monoclinic ZrO2, space group P21/c, εxx = εyy = +2% referred to the polar phase's (001) plane, this phase's own lowest-energy orientation by r²SCAN+rVV10 -> average Z*_Born(Zr) 5.30 e, average Z*_Born(O) -2.65 e